Computed values

monoclinic CaAgScTe3 (P21/m) by r2SCAN+rVV10 → formation enthalpy -1.25 eV/atom
KTl<sub>2</sub>V<sub>3</sub>F<sub>12</sub> (R-3m) by r2SCAN+U → V spin moment magnitude (with SOC) 1.51 μ_B, net spin moment with SOC 6.00 μB per formula unit
Sc6Co7Al16 (Fm-3m) by r2SCAN → Sc 3d orbital occupancy per atom 1.9, normalized first moment of the occupied Sc 3d projected density of states about E<sub>F</sub> -1.93 eV, Co 3d orbital occupancy per atom 8.1, normalized first moment of the occupied Co 3d projected density of states about E<sub>F</sub> -1.74 eV, Al 3p orbital occupancy per atom 2.4, normalized first moment of the occupied Al 3p projected density of states about E<sub>F</sub> -3.68 eV
ZrNb<sub>2</sub>Co (P2<sub>1</sub>/m) by r2SCAN → hyperbolic spectral bandwidth Δ(ħω) 0.00 eV, interband ε<sub>2</sub> averaged over 800–2500 nm 55
Cs2Nd2PaSe6 (C2/m) by HSE06 (remark: 4f levels left out) → calculated band gap 2.02 eV
LaYS2 (R3m) by r2SCAN → ħω_p (intraband, unscreened) 2.25 eV, lowest unscreened intraband plasma energy over electric-field directions 1.72 eV, lowest plasmon frequency 14.54 eV, interband absorption edge 0.35 eV, −ε′/ε″ (633 nm) 1.0, solar-weighted absorptance of an optically thick sample 47 %
Ba7Ge(BO3)6 (R-3) by r2SCAN → mean atomic volume 14.5 Å3/atom
ZnAl (Cm) by r2SCAN → density of states at the Fermi energy 0.32 per eV per atom
CaNi4Zn (P-6m2) by r2SCAN → magnetisation μ<sub>0M</sub> 0.16 T, degree of spin polarisation at the Fermi energy -62 %
Ca<sub>3</sub>RhZn<sub>3</sub> (C2/m) by r2SCAN → principal EFG component V<sub>zz</sub> at the Rh site -3.42 ×10²¹ V/m², (V<sub>xx</sub> − V<sub>yy</sub>)/V<sub>zz</sub> at the Rh site 0.15
Ta<sub>4</sub>FeB (P4/mcc) by r2SCAN → formation enthalpy -0.26 eV/atom
MgTi<sub>2</sub>S<sub>4</sub> (C2/m) by HSE06 → calculated smallest direct band-gap energy E<sub>g</sub>,dir 1.16 eV
CaPdP2O7 (Imma) by GW (G0W0@r2SCAN) → calculated band gap 2.83 eV
tetragonal NaBiPd2F8 (I422) by r2SCAN → m<sub>e</sub>* 1.60 mₑ
LiSr<sub>2</sub>ReO<sub>6</sub> (I4/m) by r2SCAN → Pugh ratio (K/G) 2.44, longitudinal speed of sound 4.91 km/s, transverse speed of sound 2.52 km/s, mean sound speed 2.83 km/s, Debye characteristic temperature 366 K, minimum lattice thermal conductivity 1.0 W/mK
PtCuZn<sub>4</sub> (C2/m) by r2SCAN → hyperbolic spectral bandwidth Δ(ħω) 0.00 eV, interband ε<sub>2</sub> averaged over 800–2500 nm 36